DFT results

ScTaO4 [I-4m2] was studied in r2SCAN, where its enthalpy of formation equals -3.45 eV per atom.
LiCuS [Ibam] was studied in HSEsol, where its enthalpy of formation equals -0.86 eV per atom.
Experiment gives BeB2 (hexagonal, P6/mmm) a density of 2.42 g/cm³ (theoretical density). BeB2 [P63/mmc] was studied in PBE, where its D_calc equals 2.61 g/cm^3, its decomposition energy (negative if stable) equals 135 meV per atom, its E_coh per atom equals 5.29 eV per atom and its density of states at the Fermi level equals 0.04 per eV per atom.
Within r2SCAN, EuGdAs [I4/mmm] is found to have an enthalpy of formation of -1.13 eV per atom.